DD-r2SCAN run on alpha-quartz silicon(IV) oxide (P3221), carbon–hydrogen defect pair (C_{Si}–H_{i}), μ_tot(q = +1) = 0 μB, μ_tot(q = 0) = 1 μB, q = 0 in a metastable atomic configuration (remark: one charge is never the lowest (negative U); one vibration describes it poorly; such values missed their lab check) finished: Huang–Rhys factor in charge state +1, starting from the geometry of charge state 0 = 43, effective phonon energy ħΩ in charge state +1, along the +1/0 configuration coordinate = 66 meV, Huang–Rhys factor in charge state 0, starting from the geometry of charge state +1 = 30, effective phonon energy ħΩ in charge state 0, along the +1/0 configuration coordinate = 69 meV, luminescence band width at 0 K for capture of an electron by the defect with charge +1 = 0.55 eV, full width at half maximum of the emission band at 0 K for hole capture at charge 0 = 0.85 eV